DFT results

DFT-PBE run on W4GeSi7 (space group Pm) finished: shortest W–X distance (X in the first shell) = 2.590 Å, longest W bond length in the first coordination shell = 2.709 Å
DFT (LDA) run on cubic WO3, +0.8% (110) biaxial strain (remark: doubtful) finished: shortest W–X distance (X in the first shell) = 1.883 Å, longest W bond length in the first coordination shell = 1.897 Å
DFT-PBEsol run on W4Mo3 (space group C2/m) finished: shortest W–X distance (X in the first shell) = 2.721 Å, longest W bond length in the first coordination shell = 2.729 Å
PBE+D3(BJ) run on W2Mo2SeS7 (space group Cm) finished: shortest W–X distance (X in the first shell) = 2.401 Å, longest W bond length in the first coordination shell = 2.529 Å